Crystal; Space group; Theory; Electron effective mass [mₑ]
ZrSiC2; R3m, no. 160; GGA-PBEsol; 0.73
ZrSnC2; P-4m2; r²SCAN; 0.32
CdSc2O4; Fd-3m; RPBE; 0.37
Zn2SeS; P3m1; GGA-PBE; 0.13